rhombohedral BiAlO3 [R3c], (11-20) surface, 8.1 Å film | PBE | E_vac − E_CBM: 2.41 eV
orthorhombic intermetallic PdAuSn8(010) [C222, #21], slab thickness = 17.4 Å | PET-OMat-S (machine-learned potential) | surface energy: 0.30 J/m²
YScN2 [P4/mmm], (110) surface, 7.1 Å film | PBE | E_vac − E_CBM: 2.97 eV
rock-salt lead(II) telluride | PBE (remark: doubtful) | average high-frequency dielectric constant: 26.10 | polarization-averaged long-wavelength refractive index: 5.109; vs measured: electronic permittivity = 32.8 (low temperature), refractive index = 5.64 (infrared)
orthorhombic cobalt tungsten phosphide (CoWP) [Pnma, #62] | PET-OMat-S (machine-learned potential) | formation energy from the elements: -0.45 eV per atom
tetragonal strontium rhodium germanide (SrRh2Ge2) [I4/mmm, #139], (101) slab, slab thickness = 11.8 Å | r2SCAN | DOS within ~0.2 eV of E_F: 0.582 states/eV per atom
orthorhombic intermetallic Ta2W3(010) [Fmmm, #69], slab thickness = 9.1 Å | EAM (force field) | surface energy: 2.30 J/m²
alpha-ZrSi [Pnma], (010) surface, 5.7 Å film | PBE | DOS within ~0.2 eV of E_F: 0.421 states/eV per atom